The (11-20) surface plane of NiAs-type BiNi (P6_3/mmc) (6.2 Å film) was studied in GGA-PBEsol, where its density of states within about 0.4 eV of the Fermi level equals 0.787 states/eV per atom.

TaHf3Se7Te (P3m1) was studied in rVV10, where its density of states within about 0.4 eV of the Fermi level equals 0.290 states/eV per atom.

The (001) surface plane of pyrite-type PtSb2 (6.5 Å film) was studied in r²SCAN, where its ionization energy equals 4.7 eV.

A neutral sulfur-on-selenium antisite (next to 2 Sn and 1 Zr) in SnZrS2Se2 (Pm) (24-atom cell) was studied in PBE+D3(BJ) (remark: doubtful), where its density of states within about 0.4 eV of the Fermi level equals 0.171 states/eV per atom.

Within GGA-PBEsol, NiRuGe2 (Pmc2_1) (remark: doubtful) is found to have a density of states within about 0.2 eV of the Fermi level of 0.216 states/eV per atom.

ordered Al1.5Ga0.5O3 (Cm) was studied in GGA-PBE, where its mean distance from Al to its 4 nearest neighbours equals 1.870 Å and its mean distance from Ga to its 4 nearest neighbours equals 1.848 Å.

Within PBE0@PBE, the (11-20) surface of GaAlN2 (R3m) (4.7 Å film) is found to have an ionization energy of 6.7 eV.

ordered In0.5Ga1.5O3 (R3) was studied in GGA-PBEsol, where its formation energy equals -1.8 eV per atom.

Within GGA-PBE, Sn3SiGe2C6 (Cm) (remark: doubtful) is found to have an electron effective mass of 0.32 electron masses.

A (10-11)-oriented slab of Cd2BaSb2 (about 7 Å thick (on the ordered crystal's own axes), with Sr for the outermost Ba) was studied in LDA, where its electron affinity equals 3.7 eV.

Within GGA-PBEsol, a neutral Li interstitial in SnSiO4 (Cmmm) (24-atom cell, from the pure elements) is found to have a formation energy of 0.7 eV.

Within GGA-PBE, AlGaInSb2As (Pm) is found to have a calculated band gap of 0.0 eV.

Al4Cu2Ni (R3m) was studied in MACE-MPA-0 (machine-learned potential), where its elastic constant C44 equals 39.19 GPa.

Si7P (Amm2) (middle pair) was studied in r²SCAN, where its calculated widest gap near the Fermi level equals 0.440 eV and its calculated gap between filled and empty levels equals 0.000 eV.

Within GGA-PBEsol, BaK3Se2Cl (P4/mmm) is found to have a calculated widest gap near the Fermi level of 1.050 eV and a calculated gap between filled and empty levels of 1.050 eV.

Within r²SCAN, the (001) surface plane of CrCoSi2 (P2_1) (4.5 Å film) is found to have a magnetic moment of 0.8 μB per atom.

Within CHGNet 0.3.0 (machine-learned potential), Co3Ir2 (Immm) is found to have a volume of 12 Å³ per atom.

A neutral hafnium vacancy (next to 3 N) in Al2Hf4CN (P-3m1) (32-atom cell, from the pure elements) was studied in SevenNet-0 (machine-learned potential), where its formation energy equals 2.8 eV.

A neutral titanium-on-cobalt antisite (6-fold site) in Co7Ti4Ge6 (Im-3m) (34-atom cell, from the pure elements) was studied in LDA, where its formation energy equals 1.3 eV.

Within GFN1-xTB (tight binding), P substituting for S (site 4 of 7) in W2Mo2S7Se (P3m1) (14.3% P) is found to have a calculated widest gap near the Fermi level of 0.404 eV and a calculated gap between filled and empty levels of 0.000 eV.

A neutral native tin interstitial in SnCs2BrClI4 (I4mm) (36-atom cell, from the pure elements) was studied in MACE-MPA-0 (machine-learned potential), where its formation energy equals -0.3 eV.

In experiments on Mg2Sn (Fm-3m), the formation enthalpy is -76.57 kJ/mol. Within optB88-vdW, antifluorite Mg2Sn (Fm-3m) is found to have a formation energy of -0.2 eV per atom.

A neutral S interstitial in Sb2SSeI2 (Pmn21) (24-atom cell, from the pure elements) was studied in LDA, where its formation energy equals 1.1 eV.

A neutral Y-on-Sc antisite in YScAlN3 (P3m1) (24-atom cell) was studied in GGA-PBE, where its calculated widest gap near the Fermi level equals 0.363 eV and its calculated gap between filled and empty levels equals 0.363 eV.